DFT-r2SCAN gives rhombohedral NbTaLi₂O₆ (R3, #146) (remark: doubtful: it includes the strain energy of another functional's geometry) a mixing energy relative to LiTaO₃ and LiNbO₃ in the R3c structure of 2.119 meV/atom.